potassium aluminate (#92), gap: HSE06, wavelength: 589, thickness: 500 by r2SCAN+rVV10 => calculated E_P at the smallest direct gap 0.00 eV
LiAuTe (#216), element: Te by r2SCAN+rVV10, harmonic => softest optical mode frequency at the Γ point (r2SCAN, negative for an unstable mode) 92 cm-1, highest Γ-point phonon frequency without LO-TO splitting (r2SCAN) 235 cm-1, min. cell-doubling phonon freq. (r2SCAN, imaginary as negative) 28 cm-1, frequency of the leading phonon instability in r²SCAN (negative, 0 if no mode is unstable) 0 cm-1, max. phonon freq. (r2SCAN) 290 cm-1, first moment of the normalized r2SCAN phonon density of states 139 cm-1
Ag(NH3)Br (P21/m) by HSE => calculated bandgap 3.59 eV
BaCuS₂ (#129) by r2SCAN+rVV10 => volume 22.3 A^3/atom